Computed values

- TaSnO₃ (space group Fd-3m, No. 227): DFT-r2SCAN heat of formation -2.31 eV atom⁻¹
- ZrNb2N4 (space group P63/mmc): DFT-r2SCAN heat of formation -1.22 eV atom⁻¹
- SnCs₂S₃ (space group C2/m, No. 12): r2SCAN+rVV10 heat of formation -1.16 eV atom⁻¹
- NaLiAl2Te4 (space group I-4): DFT-r2SCAN heat of formation -0.83 eV atom⁻¹
- ZnIrSc (space group Cmcm, No. 63): DFT-r2SCAN heat of formation -0.76 eV atom⁻¹
- Sn₃Ni₂₀B₆ (space group Fm-3m, No. 225): DFT-r2SCAN heat of formation -0.25 eV atom⁻¹
- IrLi (space group P6₃/mmc, No. 194): r2SCAN+rVV10 heat of formation -0.20 eV atom⁻¹
- V3Re4Al (space group I4/mmm): DFT-r2SCAN heat of formation -0.39 eV atom⁻¹
- Mn₇WP₁₂O₄₈ (space group P1, No. 1): DFT-r2SCAN heat of formation -2.14 eV atom⁻¹
- ZnTaNbO6 (space group Cm): DFT-r2SCAN heat of formation -2.70 eV atom⁻¹
- AgAsS (space group Pnma, No. 62): DFT-r2SCAN heat of formation -0.12 eV atom⁻¹
- YLa₂B₃O₉ (space group C2/c, No. 15): DFT-r2SCAN heat of formation -3.32 eV atom⁻¹